DFT results

YRb₃P₂ (space group Ibam) by r2SCAN meta-GGA -> magnetic moment 0.0 μB/atom
KNaB2O4 (space group C2) by HSE06 hybrid DFT -> magnetic moment 0.0 μB/atom
LaNaTe₂ (space group P-42₁m) by r2SCAN meta-GGA -> magnetic moment 0.0 μB/atom
Y2Rh9Zn8 (space group R-3m) by r2SCAN meta-GGA -> magnetic moment 0.0 μB/atom
Re3BeAlSi4 (space group P4/nmm) by r2SCAN meta-GGA -> magnetic moment 0.0 μB/atom
AuAg₃Br₄ (space group Pm-3m) by r2SCAN+rVV10 -> magnetic moment 0.0 μB/atom
MgPbS₂ (space group R-3m) by r2SCAN meta-GGA -> magnetic moment 0.0 μB/atom
PtBa₂Te (space group R-3m) by r2SCAN+rVV10 -> magnetic moment 0.0 μB/atom
Bi₂FeZr₆ (space group P-62m) by r2SCAN meta-GGA -> magnetic moment 0.0 μB/atom
Al₂GaV (space group P4/nmm) by r2SCAN meta-GGA -> magnetic moment 0.0 μB/atom
Hf₂CN (space group R-3m) by r2SCAN meta-GGA -> magnetic moment 0.0 μB/atom
SnCsP (space group P6₃mc) by rev-vdW-DF2 -> magnetic moment 0.0 μB/atom
Bi₅Hg₂Li₅ (space group P4mm) by r2SCAN+rVV10 -> magnetic moment 0.0 μB/atom
PdIBr (space group P2₁/c) by r2SCAN+rVV10 -> magnetic moment 0.0 μB/atom
Na₄H₄O (space group R3m) by rev-vdW-DF2 -> magnetic moment 0.0 μB/atom
AlCd₄Sr (space group Cmmm) by GGA-PBEsol -> magnetic moment 0.0 μB/atom
CdNa₄As₂ (space group R-3m) by HSE06 hybrid DFT -> magnetic moment 0.0 μB/atom
Li5NiN2 (space group Pmmm) by r2SCAN meta-GGA (remark: the magnetic order is undecided) -> magnetic moment 0.1 μB/atom
AlNaSiS₄ (space group I-4) by GGA-PBEsol -> magnetic moment 0.0 μB/atom
Pb2MoO5 (space group Cc) by r2SCAN meta-GGA -> magnetic moment 0.0 μB/atom
Zr3Pt (space group Pm-3n) by DFT-LDA -> magnetic moment 0.0 μB/atom
Ti₄PbC₂Bi (space group P-6m2) by r2SCAN meta-GGA -> magnetic moment 0.0 μB/atom
CsHg2ScCl6 (space group C2/m) by r2SCAN+rVV10 -> magnetic moment 0.0 μB/atom
TiAlLaPbO₆ (space group R3) by r2SCAN meta-GGA -> magnetic moment 0.0 μB/atom